YScRh intermetallic (space group Pnma) by DFT (r2SCAN) → avg. Im ε_inter for λ from 800 to 2500 nm 32
Ag4Au5 (space group I4/mmm) by DFT (r2SCAN) → avg. Im ε_inter for λ from 800 to 2500 nm 25
bismuth scandium sulfide (BiScS₂) (space group P2/c) by r²SCAN+rVV10 → avg. Im ε_inter for λ from 800 to 2500 nm 1.1
HoReB4 (space group Pbam) by DFT (r2SCAN) → avg. Im ε_inter for λ from 800 to 2500 nm 20
strontium calcium gold silicide (SrCaAuSi₃) (space group Fmmm) by DFT (r2SCAN) → avg. Im ε_inter for λ from 800 to 2500 nm 15
Sc₃Au₄In intermetallic (space group P4/mmm) by DFT (r2SCAN) → avg. Im ε_inter for λ from 800 to 2500 nm 33
Ba₂CuAl₇ intermetallic (space group P4̄m2) by DFT (r2SCAN) → avg. Im ε_inter for λ from 800 to 2500 nm 29
La2Pt7Al12 (space group P-6) by DFT (r2SCAN) → avg. Im ε_inter for λ from 800 to 2500 nm 40
HfZn₅ intermetallic (space group P6̄2m) by DFT (r2SCAN) → avg. Im ε_inter for λ from 800 to 2500 nm 34
yttrium iridium germanide (YIrGe₂) (space group Immm) by DFT (r2SCAN) → avg. Im ε_inter for λ from 800 to 2500 nm 24
Sr₈In intermetallic (space group I4/mmm) by DFT (r2SCAN) → avg. Im ε_inter for λ from 800 to 2500 nm 30
VW₃Mo₈ intermetallic (space group Immm) by DFT (r2SCAN) → avg. Im ε_inter for λ from 800 to 2500 nm 24